| Compound | Case | Theory | Remark | Reverse barrier referenced to the products adsorbed separately [eV] |
|---|---|---|---|---|
| CH3OH* + F* → CH3O* + HF* over Mo(110) at an F precoverage of 10.7 per nm² | A = 1.12 nm² | rev-vdW-DF2 | this method missed its lab check on clean surfaces' barriers; an adsorbed state may be short-lived; the layer has a lower arrangement that the search missed | 0.40 |